Calculated properties

compound & symmetry & system & functional & remark & result \\
\hline
beta-silicon nitride & - & Ti substituting for Si next to C substituting for Si, charge 0, atom: N with 1 C at 1.47 Å, 1 Si at 1.75 Å and 1 Ti at 1.92 Å, 1.5 Å from the defect & HSE06 ΔSCF on r²SCAN geometries & such values missed their lab check & N 1s core-level shift relative to the same site in the perfect crystal -0.04 eV; N 1s XPS chemical shift vs. the mean of all nitrogen sites in the defect-free crystal -0.34 eV \\
dried amorphous SiO$_2$ substrate with exposed, strained silicon sites and 1.4 × 10¹⁴ free OH groups per cm² & - & N atom (bonded to 2 C and Zr) of intact adsorbed ZrCp(NMe2)3, coverage 0.69 × 10¹⁴ cm⁻² & r²SCAN ΔSCF on r²SCAN+rVV10 geometries & not checked against measurements; one small patch, and a learned potential made the glass; the surface is metastable, as it has a lower form; partly dissociated, with a bond stretched by over 18%; at best metastable, as a reacted form is lower & N 1s core-level binding-energy shift relative to N bonded to 2 C and Zr in gaseous ZrCp(NMe2)3, averaged over 3 such atoms 1.66 eV; initial-state part of the N 1s shift (relative to N bonded to 2 C and Zr in gaseous ZrCp(NMe2)3, a mean over 3 such atoms) 2.38 eV; final-state (screening) part of the N 1s shift (relative to N bonded to 2 C and Zr in gaseous ZrCp(NMe2)3, a mean over 3 such atoms) -0.72 eV \\
hydroxylated monoclinic HfO2(001), with 7.6 bridging OH per nm² & - & N atom (in C11H24HfN3; bonded to 2 C and Hf; accepting an H bond from O) of reacted HfCp(NMe2)3 (turned into C11H24HfN3 (with H from the slab, on Hf and O)), coverage 0.95 per nm² & r²SCAN ΔSCF on r²SCAN+rVV10 geometries & not checked against measurements; other products may be lower & N 1s core-level shift (CLS) vs. N bonded to 2 C and Hf in gas-phase CpHf(NMe2)3, averaged over 3 such atoms 0.51 eV; initial-state N 1s binding energy shift vs. N bonded to 2 C and Hf in gas-phase HfCp(NMe2)3, mean of 3 such atoms 1.42 eV; final-state (screening) part of the N 1s shift relative to N bonded to 2 C and Hf in gaseous HfCp(NMe2)3, a mean over 3 such atoms -0.91 eV \\
wurtzite AlN & P63mc & Be on Al's site, charge -1, atom: N with 1 Be at 1.83 Å and 3 Al at 1.86 Å, 1.8 Å from the defect & PBEsol ΔSCF on r²SCAN geometries & such values missed their lab check & N 1s core-level shift relative to the perfect crystal -0.95 eV \\